- VSn2Se6 (C2/m), sheet, 1 layer: BEEF-vdW work function 5.91 eV
- cubic Ti2MoCu (Fm-3m), (110) facet, 6.5 Å film: DFT (PBEsol) work function 4.38 eV
- Zr2TaRh (P4/mmm), (110) surface, 7.0 Å film: DFT (r2SCAN) work function 4.06 eV
- monoclinic La3Cu2Zn7 (C2/m), (100) facet, 8.8 Å film: hybrid DFT (HSE06) work function 3.08 eV
- Sn3S4Se2, substitutional arsenic on the selenium site (AsSe) in a sheet, 25% As: PBEsol+D3(BJ) (remark: doubtful) work function 6.13 eV
- hexagonal Te2Se (P6_3mc), free-standing 2D crystal, 4 layers: PBEsol+D3(BJ)+SOC (remark: doubtful) work function 5.68 eV
- RbAgInCl6 (C2), (100) surface, 6.9 Å film: hybrid DFT (HSE06) work function 7.12 eV
- tetragonal IrPtSn4 (P4/mmm), (101) facet, 14.8 Å film: SCAN+rVV10 work function 4.47 eV
- Sr2PdAg, (110) surface slab, about 13 Å thick, with Li for the outermost Ag: DFT (PBEsol) work function 2.65 eV
- Al (I4/mmm), (110) surface, 22.0 Å film: DFT (PBEsol) work function 4.34 eV; vs experimental value: Al (fcc, Fm-3m): work function 4.28 eV ((110) face)
- NpNi2Ge2 (I4/mmm), (100) surface, 4.0 Å film: rVV10 (remark: not the ground state) work function 4.55 eV
- orthorhombic RbKPtTe2 (Imm2), (100) facet, 10.0 Å film: TM (remark: doubtful) work function 3.40 eV
- rhombohedral Cu3Al4 (R3m), (11-20) facet, 4.1 Å film: hybrid DFT (HSE06) (remark: doubtful: the cells may differ in a second way, such as a distortion that only some of them made, so their differences needn't come from the stated change) work function 4.48 eV
- tetragonal Hf2WSi2 (P4/mbm), (100) facet, 6.6 Å film: MS-PBEl work function 3.98 eV
- TaCu5, (101) surface slab, about 10 Å thick ({301} on the underlying tetragonal axes): rev-vdW-DF2 work function 4.82 eV
- ScZrRuIn (P4mm), (110) surface, 9.1 Å film: DFT-LDA work function 4.21 eV